formula, space group, theory, heat of formation [eV/atom]
Pb4SeSTe2, P2/m, DFT-PBEsol, -0.45